Computed values

* CH2CHC(O)CHCCHC adsorbed on Ru(0001): rev-vdW-DF2 shortest interfacial C–Ru bond, adsorbate C to surface Ru 2.00 Å, shortest interfacial O–Ru bond, adsorbate O to surface Ru 2.05 Å, r_max(C–C), adsorbate-internal bonds 1.48 Å, C-O bond length of the adsorbed species 1.32 Å